Simulation summary

Formula  System  Theory  Remark  Result
amorphous In-Ga-Zn oxide (In:Ga:Zn = 2:1:1)  Zn atom (bonded to 4 O; 2.72 Å from the defect) at interstitial H (charge -1; as H on metal; nearest metals Ga at 1.6 Å, In at 2.6 Å, Ga at 2.7 Å, Zn at 2.7 Å and Ga at 2.8 Å)  LAK on r2SCAN geometries  such values missed their lab check; a learned potential made the glass; usually not the lowest form at this charge  electric quadrupole interaction constant C_Q(⁶⁷Zn) 30.2 MHz
a single Sb adatom at a close-packed step of V(110)  -  transition-state theory on PBEsol  the same calculation in r2SCAN+rVV10 missed its lab check on barriers  terrace site-to-site jump frequency per path at 25 °C 1.5e+10 s⁻¹; terrace site-to-site jump frequency per path at 100 °C 3.8e+10 s⁻¹
polar Pca2₁ ZrO2 containing Ca on 6.25% of cation sites together with compensating O-site vacancies on 3.12% of O sites  (001)-oriented film, ε = 0% (biaxial), one Zr30Ca2O62 special quasirandom structure, monodomain, x1 along the long cell axis, x3 along P referenced to fluorite  PBEsol  not checked against measurements; the polar phase is strongly distorted  elastic constant C44 68 GPa; elastic constant C55 60 GPa; elastic constant C66 79 GPa
H-passivated Si(111) (one H per top-layer Si) after substitution of Br for H at 0.9 nm⁻²  recoil ejection of SiBr from the surface, 1.15 nm² cell, 0 K, initial velocity along the outward normal given to the whole SiBr unit, which is anchored by 3 Si-Si bonds and whose Si sits 2.26 Å below the top atom  HSE06 on r2SCAN geometries  the same calculation in r2SCAN missed its lab check on differences between elements' cohesive energies  rigid separation energy of neutral SiBr from the surface (no atoms relaxed) 6.43 eV